## tetragonal NaNi4P2 (P42/mnm)
r²SCAN results
net spin moment: 0.00 μB per atom